DFT results

With HSE06, we obtain for O vacancy with added H near the amorphous HfO2/amorphous Al2O3 interface (0.1 Å into the amorphous Al2O3 from interface 1) (remark: one site in one model; this method missed its lab check) an isotropic Hf-177 hyperfine coupling of the atom with the most spin (charge state 0) of -26.1 MHz.